r²SCAN predicts that AlGaPSb (Pmc2₁) has an average volume per atom of 24.5 Å³ per atom.
r²SCAN gives CdZn₃Se₃Te (P3m1) a lattice parameter a of 4.137 angstrom, a lattice constant c of 13.81 angstrom, a D_calc of 5.460 g/cm^3, an average nearest-neighbour interatomic distance of 2.514 angstrom, a shortest bond length from Cd to its first coordination sphere of 2.628 angstrom and a longest Cd bond length in the first coordination shell of 2.741 angstrom.
GGA-PBEsol gives Mg₄IrPdIn₂ (P6̄m2) a lowest Γ-point phonon frequency excluding acoustic modes (imaginary reported as negative) of 59.09 1/cm.
LDA predicts that YZrAs₂ (R3̄m) has a formation energy of -1.42 eV atom⁻¹.
GGA-PBEsol predicts that YAgS₂ (P3m1) has a stiffness matrix element C13 of 52.30 GPa, a stiffness matrix element C33 of 106.9 GPa, a stiffness matrix element C44 of 9.39 GPa, an isotropic Poisson ratio (VRH) of 0.379, a polycrystalline longitudinal elastic wave velocity vl of 4.500 km s⁻¹ and a polycrystalline transverse sound velocity of 1.986 km s⁻¹.
PET-MAD-S 1.6 (machine-learned potential) predicts that HgInPTe (R3m) has a G_VRH of 21.51 GPa, an isotropic Young's modulus in the Voigt–Reuss–Hill (VRH) scheme of 56.77 GPa, a stiffness matrix element C11 of 82.96 GPa, a stiffness matrix element C12 of 35.35 GPa, a stiffness matrix element C13 of 33.00 GPa and a stiffness matrix element C33 of 105.3 GPa.
GGA-PBEsol predicts that Na₄SrAs₂ (R3̄m) has an average volume per atom of 25.1 Å³ per atom.
revTPSS predicts that Li₅AuCu₄ (Cmmm) (remark: doubtful: it includes the strain energy of another functional's geometry) has a formation energy of -0.08 eV atom⁻¹.
SevenNet-0+D3(BJ) (machine-learned potential) gives RbInSbH (P3m1) a lowest Γ-point phonon frequency excluding acoustic modes (imaginary reported as negative) of 50.77 1/cm.
SOGGA11 predicts that BaCu₃ (R3̄m) (lattice fixed to that of BaPt₃) (remark: doubtful) has an avg. Fermi velocity vF of 5.557 10⁵ m/s.
GGA-PBEsol gives vacancy-ordered double perovskite cesium hexachloroplatinate (Fm3̄m) (pressure: 1 GPa) a lattice parameter a of 9.951 angstrom, a D_calc of 4.540 g/cm^3, an average nearest-neighbour interatomic distance of 2.588 angstrom, a shortest bond length from Pt to its first coordination sphere of 2.321 angstrom, a longest Pt bond length in the first coordination shell of 2.321 angstrom and a volume change of -6.610 %. Experimentally, Cs2PtCl6 (Fm-3m) at ambient pressure has a density of 4.197 g/cm³. Experimentally, Cs2PtCl6 (K2PtCl6 type, Fm-3m) at ambient pressure has a = 10.2 Å.
GGA-PBEsol predicts that potassium tellurate (I4/mmm) has a hole conductivity effective mass (directional harmonic mean) of 2.101 m₀, a G_VRH of 41.67 GPa, an isotropic Young's modulus in the Voigt–Reuss–Hill (VRH) scheme of 104.7 GPa, a stiffness matrix element C11 of 210.5 GPa and a stiffness matrix element C12 of 22.12 GPa.
LDA gives GaAl₃AsSb₃ (P3m1) a formation energy of -0.20 eV atom⁻¹.
r²SCAN predicts that TiNi₄Al₅ (P4/mmm) (lattice fixed to that of CoNi₄Al₅) has a ρ(300 K) of 10.7 μΩ·cm.
MACE-MPA-0 (machine-learned potential) predicts that Pb3HfTi2O9 (P4mm) (remark: without LO-TO splitting) has an ω_max(Γ) of 877 1/cm.
GGA-PBEsol gives Ca2SnSe3 (P-3m1) (remark: doubtful) a mean electronic dielectric constant ε∞ of 8.427 and a directionally averaged long-wavelength refractive index of 2.903.